DFT results

r2SCAN meta-GGA predicts that tetragonal Hg2SSe in No. 115 (+1% [001] uniaxial strain, lateral dimensions fixed) has an energy difference ΔE with respect to the unstrained lattice of 0.504 meV per atom and a σ (uniaxial, tension positive) of 0.630 GPa. r2SCAN meta-GGA gives monoclinic AlCu2O4Sc in No. 12 (uniaxial strain ε = -1% along [010]) an energy difference ΔE with respect to the unstrained lattice of 0.870 meV per atom and a σ (uniaxial, tension positive) of -2.200 GPa. rigid-ion Morse (force field) predicts that Mn2ZrTiO6 in R3 (+1.5% uniaxial strain along [1-100], other dimensions held) has an energy difference ΔE with respect to the unstrained lattice of 2.290 meV per atom and a σ (uniaxial, tension positive) of 4.073 GPa. PET-OMat-S (machine-learned potential) gives monoclinic Pd5Zn5Zr2 in No. 8 (-1.6% isotropic strain within the (001) plane) an energy difference ΔE with respect to the unstrained lattice of 5.265 meV per atom and an average in-plane normal stress (+ tensile, − compressive) of -3.345 GPa. PW91 gives cubic H6Mg2Os in No. 225 (+2% isotropic strain within the (111) plane) an energy difference ΔE with respect to the unstrained lattice of 2.752 meV per atom and an average in-plane normal stress (+ tensile, − compressive) of 3.086 GPa. Stillinger-Weber (force field) predicts that Cd2Hg2ZnTe5 in R3m (-0.75% biaxial strain in the (0001) plane) has an energy difference ΔE with respect to the unstrained lattice of 0.927 meV per atom and an average in-plane normal stress (+ tensile, − compressive) of -0.617 GPa. GFN1-xTB (tight binding) predicts that CoNi4Si10 in R-3m (+2.4% biaxial strain in the (0001) plane) has an energy difference ΔE with respect to the unstrained lattice of 7.396 meV per atom and an average in-plane normal stress (+ tensile, − compressive) of 3.210 GPa. PET-OMAD-S (machine-learned potential) gives monoclinic In3N6Sc2Y in No. 12 (uniaxial strain ε = +0.8% along [010]) an energy difference ΔE with respect to the unstrained lattice of 0.687 meV per atom and a σ (uniaxial, tension positive) of 2.082 GPa.